Computed values

* PbSn₂HgTe₄ in P2/m, No. 10, Te_Sn× (site 1 of 2), 32-atom cell, from the pure elements: BEEF-vdW (remark: doubtful: it includes the strain energy of another functional's geometry) defect formation energy 0.80 eV
* NaCaLaF₆ in P3, No. 143, V_F× (next to 1 Ca, 8 F, 2 La and 1 Na), 27-atom cell, from the pure elements: WC (remark: doubtful: it includes the strain energy of another functional's geometry) defect formation energy 6.45 eV
* Nb2Ru3In in P4/mmm, neutral In vacancy, 24-atom cell, from the pure elements: r2SCAN defect formation energy 1.43 eV
* Ag₅InF₈ in C2/m, No. 12, Agᵢ×, 28-atom cell, from the pure elements: PBEsol (remark: doubtful: the cells may differ in a second way, such as a distortion that only some of them made, so their differences needn't come from the stated change) defect formation energy 0.19 eV